{"compound": "Al1 Co7 Fe1 Ta3", "space_group": "#156", "method": "AM05", "net moment [μB/atom]": 0.38}
{"compound": "L10 manganese aluminum", "method": "DFT-PBEsol", "energy of formation [eV/atom]": -0.23, "lab value": "MnAl (phase not stated): formation enthalpy = -43.4 kJ/mol"}